Computed values

Calculations on L10 MnPd (space group P4/mmm) with GGA-PBEsol (remark: not the ground state) yield a magnetic moment of 2.23 μB per atom.

Calculations on cubic manganese aluminum (space group No. 221) (magnetic configuration: parallel) with PBEsol+SOC yield a magnetic moment of 0.94 μB per atom.

With HSE06+D3, we obtain for hexagonal Y2H2BrI3 (space group No. 187) (P3m1 ordering, 15% unlike pairs) an average volume per atom of 25.9 A^3/atom.

With SCAN0, we obtain for C4H10N4O2 (space group P21/c) (+5.4% shear strain between [010] and [001]) a calculated energy gap of 6.77 eV.

Calculations on orthorhombic GePb3 (space group No. 59) with MACE-MPA-0 (machine-learned potential) yield a modulus of rigidity (Hill average) of 4.76 GPa, a polycrystalline Young's modulus (Hill) of 13.52 GPa, a Hill-averaged Poisson ratio of 0.420, a longitudinal sound velocity vl (polycrystalline) of 2.116 km/s, a polycrystalline transverse sound velocity of 0.787 km/s and a θD from elastic constants of 79.49 K.

Calculations on rhombohedral BiAt3 (space group No. 148) with HSE06+D3(BJ) yield a CBM effective mass of 0.28 m₀.

With r2SCAN meta-GGA, we obtain for AgCu2Sn4 (space group R-3m) a unit-cell edge length a of 4.368 angstrom, a c-axis lattice parameter of 27.14 angstrom, a density of 7.885 g/cm³ and an average distance from each atom to its closest neighbor of 2.712 angstrom.

Calculations on triclinic Ni2Pd2Au3In2 (space group No. 2) (P-1 ordering, 43% unlike pairs) with HSEsol+SOC yield a calculated energy gap of 0.00 eV.

Calculations on orthorhombic carbon diselenide (space group No. 64) with DFT-LDA yield an average volume per atom of 24.1 A^3/atom.

With PBE0-1/3, we obtain for orthorhombic Li12As2BiP (space group No. 44) (-1.2% [010] uniaxial strain) a calculated energy gap of 1.88 eV.

With MACE-MPA-0 (machine-learned potential), we obtain for orthorhombic MnFePdNi5 (space group No. 38) a modulus of rigidity (Hill average) of 92.33 GPa, a polycrystalline Young's modulus (Hill) of 238.4 GPa, a Hill-averaged Poisson ratio of 0.291, a longitudinal sound velocity vl (polycrystalline) of 5.944 km/s, a polycrystalline transverse sound velocity of 3.228 km/s and a θD from elastic constants of 468.8 K.

Calculations on tetragonal B2In3N4P (space group No. 119) with r2SCAN meta-GGA yield a density of 5.937 g/cm³, an average distance from each atom to its closest neighbor of 1.979 angstrom, a unit-cell edge length a of 3.222 angstrom, a c-axis lattice parameter of 24.42 angstrom and an average distance from the In site to its 4 nearest neighbors of 2.129 angstrom.